Computed values

We ran r2SCAN ΔSCF on Be on Al's site next to a vacancy of As in zinc-blende AlAs (space group F-43m) (charge +2, atom: Be with 3 As at 2.21 Å, part of the defect) (remark: such values missed their lab check, which had only other elements; one k-point can split like atoms by about 0.3 eV; functionals differ on Be's initial-state shifts; less sure, as charge may have moved towards the hole) and found that its final-state relaxation contribution to the Be 1s BE shift (reference: Be on the Al sublattice at charge -1) is 0.23 eV.